Relaxed structures from a DFT study of the reaction Zr-O-H* + TiCl4 → Zr-O-TiCl3* + HCl (next cycle's ligand exchange; following O-H* + ZrCl4 → O-ZrCl3* + HCl and then O-ZrCl3* + H2O → O-ZrCl2(OH)* + HCl and then O-ZrCl2(OH)* + H2O → O-ZrCl(OH)2* + HCl and then O-ZrCl(OH)2* + H2O → O-Zr(OH)3* + HCl; the grafted Zr is bonded to one O and one OH of the surface) on α-cristobalite SiO2(101) with 4.9 single silanols per nm²

They can include metastable forms, forms that only their symmetry keeps from distorting, and reference structures, such as a clean host or a free molecule. Many lattices were held, and may come from another functional. Learned potentials proposed many of the starting structures, and made any amorphous part.

A slab (3 Cl, 17 H, 67 O, 32 Si, 1 Ti and 1 Zr atoms), relaxed in r2SCAN+rVV10 with the first 40 atoms held:
121
Lattice="12.8567 0 0 -2.0524 12.6918 0 0 0 27.5" pbc="T T F"
H 7.08 2.814 6
H 3.353 5.987 6
H -0.375 9.16 6
H 8.755 12.333 6
H 1.73 0.184 6.474
H 10.859 3.357 6.474
H 7.132 6.53 6.474
H 3.405 9.703 6.474
O 5.86 1.102 7.332
O 2.133 4.275 7.332
O 11.262 7.448 7.332
O 7.535 10.621 7.332
Si 6.589 2.542 7.355
Si 2.862 5.715 7.355
Si -0.866 8.888 7.355
Si 8.264 12.061 7.355
Si 2.254 0.294 7.843
O 9.266 0.518 7.774
Si 11.383 3.467 7.843
O 5.539 3.691 7.774
Si 7.656 6.64 7.843
O 1.812 6.864 7.774
Si 3.929 9.813 7.843
O 10.942 10.037 7.774
O 0 2.816 7.898
O 9.129 5.989 7.898
O 5.402 9.162 7.898
O 1.675 12.335 7.898
Si 5.232 0.017 8.345
O 2.383 1.84 8.29
Si 1.505 3.19 8.345
O 11.512 5.013 8.29
Si 10.634 6.363 8.345
O 7.785 8.186 8.29
Si 6.907 9.536 8.345
O 4.058 11.358 8.29
O 7.806 2.577 8.414
O 4.078 5.75 8.414
O 0.351 8.923 8.414
O 9.48 12.096 8.414
Si 1.647 8.062 8.847
Si 9.108 1.72 8.852
O 10.408 2.676 8.866
Si 5.377 4.892 8.852
O 6.679 5.848 8.866
O 2.953 9.017 8.868
Si 10.784 11.239 8.852
O -0.773 12.197 8.865
O 5.239 0.67 9.825
O 1.535 3.853 9.81
O 10.651 7 9.826
O 6.918 10.159 9.84
O 5.179 4.309 10.346
O 1.417 7.447 10.32
O 10.616 10.662 10.349
O 8.94 1.134 10.353
O 0.102 2.169 11.214
Si 0.866 3.597 11.248
Si 4.585 0.421 11.277
O 9.208 5.372 11.289
Si 10.006 6.782 11.287
O 5.492 8.51 11.3
Si 6.305 9.908 11.31
O 1.794 11.675 11.255
O -0.167 4.787 11.588
O 9.009 8.007 11.618
O 3.567 1.608 11.669
O 5.288 11.121 11.678
Si 1.946 7.634 11.835
Si 9.455 1.371 11.873
Si 5.684 4.501 11.872
Si -1.722 10.879 11.871
O 3.415 6.978 11.993
O 10.918 0.749 12.132
O 7.153 3.867 12.075
O -0.259 10.239 12.1
O 9.557 2.937 12.231
O 2.108 9.2 12.186
O -1.591 12.45 12.228
O 5.806 6.063 12.27
O 5.785 0.448 12.377
Si 12.472 1.126 12.362
O 2.034 3.631 12.363
Si 8.682 4.291 12.38
O 11.185 6.791 12.394
Si 4.928 7.417 12.352
O 7.47 9.935 12.427
Si 1.297 10.586 12.357
Si 5.067 12.317 12.728
O 8.398 0.596 12.84
Si 3.337 2.775 12.785
O 4.649 3.725 12.843
Si -0.371 5.901 12.751
O 0.92 6.878 12.831
Si 8.83 9.12 12.791
O 10.079 10.139 12.838
O -0.149 1.81 13.822
O 5.084 8.12 13.809
O 1.635 11.176 13.816
O 8.784 4.892 13.881
H 0.757 1.773 14.168
O 2.961 2.172 14.235
H 9.662 5.113 14.217
O -0.699 5.178 14.168
O 4.707 11.712 14.235
H -0.385 4.274 14.291
O 8.745 8.45 14.257
H 7.966 7.926 14.465
H 4.858 7.618 14.604
H 5.398 11.182 14.677
H 3.698 1.807 14.781
H 5.831 1.437 15.069
O 5.054 0.999 15.429
Zr 2.608 11.736 15.421
Cl 6.834 10.281 16.215
O 3.725 10.305 16.395
O 1.197 11.815 16.692
Cl 4.818 7.298 16.904
Ti 5.003 9.496 17.199
H 0.548 11.879 17.389
Cl 4.978 10.01 19.33

A slab (3 Cl, 17 H, 67 O, 32 Si, 1 Ti and 1 Zr atoms), relaxed in r2SCAN+rVV10 with the first 40 atoms held:
121
Lattice="12.8567 0 0 -2.0524 12.6918 0 0 0 27.5" pbc="T T F"
H 7.08 2.814 6
H 3.353 5.987 6
H -0.375 9.16 6
H 8.755 12.333 6
H 1.73 0.184 6.474
H 10.859 3.357 6.474
H 7.132 6.53 6.474
H 3.405 9.703 6.474
O 5.86 1.102 7.332
O 2.133 4.275 7.332
O 11.262 7.448 7.332
O 7.535 10.621 7.332
Si 6.589 2.542 7.355
Si 2.862 5.715 7.355
Si -0.866 8.888 7.355
Si 8.264 12.061 7.355
Si 2.254 0.294 7.843
O 9.266 0.518 7.774
Si 11.383 3.467 7.843
O 5.539 3.691 7.774
Si 7.656 6.64 7.843
O 1.812 6.864 7.774
Si 3.929 9.813 7.843
O 10.942 10.037 7.774
O 0 2.816 7.898
O 9.129 5.989 7.898
O 5.402 9.162 7.898
O 1.675 12.335 7.898
Si 5.232 0.017 8.345
O 2.383 1.84 8.29
Si 1.505 3.19 8.345
O 11.512 5.013 8.29
Si 10.634 6.363 8.345
O 7.785 8.186 8.29
Si 6.907 9.536 8.345
O 4.058 11.358 8.29
O 7.806 2.577 8.414
O 4.078 5.75 8.414
O 0.351 8.923 8.414
O 9.48 12.096 8.414
Si 1.647 8.062 8.847
Si 9.108 1.72 8.852
O 10.408 2.677 8.866
Si 5.377 4.892 8.852
O 6.68 5.848 8.867
O 2.953 9.018 8.868
Si 10.784 11.239 8.852
O -0.773 12.198 8.864
O 5.237 0.672 9.824
O 1.535 3.854 9.81
O 10.649 7.002 9.826
O 6.916 10.157 9.84
O 5.179 4.311 10.347
O 1.42 7.447 10.321
O 10.618 10.662 10.349
O 8.942 1.133 10.353
O 0.101 2.174 11.217
Si 0.867 3.601 11.249
Si 4.584 0.427 11.277
O 9.204 5.377 11.29
Si 10.004 6.786 11.287
O 5.489 8.517 11.312
Si 6.303 9.914 11.311
O 1.795 11.68 11.259
O -0.167 4.792 11.589
O 9.009 8.012 11.619
O 3.565 1.613 11.665
O 5.289 11.13 11.673
Si 1.947 7.638 11.837
Si 9.457 1.375 11.872
Si 5.685 4.504 11.873
Si -1.72 10.881 11.871
O 3.414 6.981 12.002
O 10.92 0.751 12.134
O 7.153 3.87 12.078
O -0.257 10.242 12.103
O 9.559 2.941 12.225
O 2.11 9.204 12.185
O -1.59 12.452 12.226
O 5.806 6.065 12.272
O 5.786 0.459 12.374
Si 12.474 1.127 12.363
O 2.034 3.636 12.363
Si 8.682 4.293 12.381
O 11.183 6.795 12.393
Si 4.928 7.419 12.36
O 7.469 9.943 12.426
Si 1.299 10.589 12.361
Si 5.067 12.325 12.724
O 8.399 0.602 12.84
Si 3.337 2.778 12.784
O 4.649 3.727 12.844
Si -0.373 5.907 12.75
O 0.918 6.884 12.831
Si 8.828 9.126 12.791
O 10.081 10.142 12.839
O -0.146 1.808 13.825
O 5.088 8.113 13.822
O 1.641 11.176 13.82
O 8.787 4.89 13.883
H 0.762 1.775 14.167
O 2.96 2.171 14.232
H 9.666 5.106 14.22
O -0.705 5.184 14.168
O 4.707 11.72 14.23
H -0.378 4.287 14.299
O 8.738 8.456 14.258
H 7.947 7.953 14.472
H 4.87 7.608 14.617
H 5.405 11.201 14.674
H 3.697 1.808 14.78
H 5.829 1.446 15.097
O 5.047 1.002 15.437
Zr 2.611 11.739 15.427
Cl 6.868 10.364 16.2
O 3.753 10.328 16.402
O 1.199 11.791 16.698
Cl 4.918 7.36 16.961
Ti 5.057 9.566 17.21
H 0.488 11.772 17.336
Cl 5.047 10.136 19.326

A slab (3 Cl, 17 H, 67 O, 32 Si, 1 Ti and 1 Zr atoms), relaxed in r2SCAN+rVV10 with the first 40 atoms held:
121
Lattice="12.8567 0 0 -2.0524 12.6918 0 0 0 27.5" pbc="T T F"
H 7.08 2.814 6
H 3.353 5.987 6
H -0.375 9.16 6
H 8.755 12.333 6
H 1.73 0.184 6.474
H 10.859 3.357 6.474
H 7.132 6.53 6.474
H 3.405 9.703 6.474
O 5.86 1.102 7.332
O 2.133 4.275 7.332
O 11.262 7.448 7.332
O 7.535 10.621 7.332
Si 6.589 2.542 7.355
Si 2.862 5.715 7.355
Si -0.866 8.888 7.355
Si 8.264 12.061 7.355
Si 2.254 0.294 7.843
O 9.266 0.518 7.774
Si 11.383 3.467 7.843
O 5.539 3.691 7.774
Si 7.656 6.64 7.843
O 1.812 6.864 7.774
Si 3.929 9.813 7.843
O 10.942 10.037 7.774
O 0 2.816 7.898
O 9.129 5.989 7.898
O 5.402 9.162 7.898
O 1.675 12.335 7.898
Si 5.232 0.017 8.345
O 2.383 1.84 8.29
Si 1.505 3.19 8.345
O 11.512 5.013 8.29
Si 10.634 6.363 8.345
O 7.785 8.186 8.29
Si 6.907 9.536 8.345
O 4.058 11.358 8.29
O 7.806 2.577 8.414
O 4.078 5.75 8.414
O 0.351 8.923 8.414
O 9.48 12.096 8.414
Si 1.649 8.062 8.849
Si 9.108 1.721 8.851
O 10.409 2.676 8.866
Si 5.377 4.892 8.853
O 6.68 5.848 8.866
O 2.951 9.021 8.868
Si 10.782 11.238 8.851
O -0.773 12.195 8.866
O 5.243 0.655 9.833
O 1.534 3.848 9.815
O 10.638 7.014 9.823
O 6.925 10.165 9.833
O 5.181 4.305 10.346
O 1.441 7.45 10.328
O 10.596 10.659 10.346
O 8.938 1.143 10.353
O 0.097 2.179 11.229
Si 4.574 0.43 11.281
Si 0.865 3.605 11.256
O 9.206 5.367 11.263
Si 9.987 6.787 11.281
O 5.462 8.52 11.278
Si 6.279 9.912 11.285
O 1.741 11.705 11.272
O 3.582 1.644 11.646
O -0.163 4.802 11.591
O 8.978 8 11.635
O 5.263 11.136 11.623
Si 9.444 1.38 11.876
Si 5.686 4.526 11.871
Si 1.946 7.658 11.851
Si -1.759 10.876 11.872
O 10.907 0.758 12.139
O 7.15 3.885 12.087
O 3.412 7.023 12.07
O -0.299 10.228 12.101
O 9.544 2.942 12.247
O 5.821 6.092 12.228
O 2.09 9.232 12.184
O -1.613 12.447 12.226
O 5.759 0.433 12.399
Si 12.461 1.129 12.369
O 2.028 3.64 12.378
Si 8.68 4.306 12.378
O 11.167 6.8 12.387
Si 4.944 7.439 12.384
O 7.432 9.952 12.416
Si 1.249 10.599 12.357
Si -0.383 5.922 12.746
Si 5.058 12.314 12.698
O 8.387 0.584 12.824
Si 3.347 2.795 12.775
O 4.639 3.765 12.846
O 0.9 6.91 12.832
Si 8.783 9.125 12.794
O 10.039 10.14 12.84
O -0.156 1.799 13.835
O 1.564 11.181 13.831
O 8.813 4.954 13.856
O 5.215 8.019 13.864
H 0.756 1.772 14.164
O 2.969 2.151 14.213
H 9.701 5.145 14.186
O -0.716 5.205 14.167
O 4.744 11.607 14.182
H -0.384 4.31 14.306
O 8.647 8.485 14.271
H 7.884 7.919 14.428
H 4.563 8.544 14.383
H 5.372 10.924 14.461
H 3.648 1.642 14.691
Zr 2.722 11.278 15.397
O 4.948 0.71 15.52
O 3.675 9.498 15.475
Cl 7.63 2.467 15.644
H 3.508 8.885 16.198
Ti 6.061 1.341 16.667
O 1.52 11.045 16.851
Cl 4.734 12.049 17.458
H 0.924 11.051 17.598
Cl 5.001 2.521 18.185

A slab (3 Cl, 17 H, 67 O, 32 Si, 1 Ti and 1 Zr atoms), relaxed in r2SCAN+rVV10 with the first 40 atoms held:
121
Lattice="12.8567 0 0 -2.0524 12.6918 0 0 0 27.5" pbc="T T F"
H 7.08 2.814 6
H 3.353 5.987 6
H -0.375 9.16 6
H 8.755 12.333 6
H 1.73 0.184 6.474
H 10.859 3.357 6.474
H 7.132 6.53 6.474
H 3.405 9.703 6.474
O 5.86 1.102 7.332
O 2.133 4.275 7.332
O 11.262 7.448 7.332
O 7.535 10.621 7.332
Si 6.589 2.542 7.355
Si 2.862 5.715 7.355
Si -0.866 8.888 7.355
Si 8.264 12.061 7.355
Si 2.254 0.294 7.843
O 9.266 0.518 7.774
Si 11.383 3.467 7.843
O 5.539 3.691 7.774
Si 7.656 6.64 7.843
O 1.812 6.864 7.774
Si 3.929 9.813 7.843
O 10.942 10.037 7.774
O 0 2.816 7.898
O 9.129 5.989 7.898
O 5.402 9.162 7.898
O 1.675 12.335 7.898
Si 5.232 0.017 8.345
O 2.383 1.84 8.29
Si 1.505 3.19 8.345
O 11.512 5.013 8.29
Si 10.634 6.363 8.345
O 7.785 8.186 8.29
Si 6.907 9.536 8.345
O 4.058 11.358 8.29
O 7.806 2.577 8.414
O 4.078 5.75 8.414
O 0.351 8.923 8.414
O 9.48 12.096 8.414
Si 9.11 1.722 8.846
O 10.409 2.678 8.866
Si 5.376 4.891 8.853
O 6.679 5.847 8.866
Si 1.65 8.063 8.85
O 2.951 9.023 8.867
Si 10.781 11.238 8.852
O -0.773 12.194 8.865
O 5.247 0.646 9.839
O 1.535 3.852 9.812
O 10.63 7.011 9.825
O 6.927 10.172 9.83
O 8.948 1.13 10.343
O 5.178 4.289 10.338
O 1.449 7.461 10.334
O 10.592 10.659 10.347
O 0.113 2.176 11.228
Si 4.565 0.415 11.28
Si 0.875 3.606 11.258
O 9.198 5.386 11.296
Si 9.992 6.798 11.293
O 5.482 8.513 11.265
Si 6.288 9.91 11.284
O 1.732 11.69 11.261
O -0.157 4.798 11.598
O 5.268 11.133 11.626
O 3.583 1.629 11.657
O 8.992 8.015 11.652
Si 9.47 1.388 11.855
Si 5.692 4.506 11.862
Si 1.956 7.658 11.859
Si 11.093 10.873 11.873
O 10.923 0.756 12.134
O 7.156 3.859 12.067
O 3.427 7.033 12.073
O -0.307 10.212 12.099
O 9.569 2.951 12.207
O 5.83 6.074 12.202
O 2.09 9.232 12.207
O -1.598 12.443 12.222
O 5.743 0.391 12.415
Si 12.479 1.127 12.368
O 2.044 3.641 12.371
Si 8.68 4.295 12.381
O 11.184 6.808 12.384
Si 4.967 7.427 12.369
O 7.437 9.967 12.413
Si 1.235 10.593 12.353
Si 5.083 12.33 12.676
O 8.397 0.612 12.809
Si 3.351 2.786 12.785
O 4.652 3.747 12.843
Si -0.375 5.921 12.752
O 0.915 6.899 12.835
Si 8.78 9.136 12.813
O 10.038 10.15 12.851
O -0.14 1.793 13.834
O 5.268 8.01 13.842
O 1.544 11.208 13.823
O 8.784 4.871 13.887
H 0.774 1.783 14.16
O 2.958 2.149 14.216
H 9.655 5.116 14.225
O -0.718 5.211 14.171
O 4.807 11.677 14.201
H -0.368 4.327 14.333
O 8.621 8.509 14.288
H 4.595 8.464 14.385
H 7.781 8.091 14.511
H 3.607 1.627 14.739
H 5.557 11.271 14.661
Zr 2.828 11.417 15.268
O 3.58 9.436 15.436
O 4.695 0.652 15.681
H 5.144 1.233 16.302
O 2.047 10.634 16.989
Ti 3.78 9.303 17.161
Cl 5.713 8.232 17.37
Cl 4.78 11.445 17.385
H 1.736 11.136 17.75
Cl 2.462 7.938 18.319
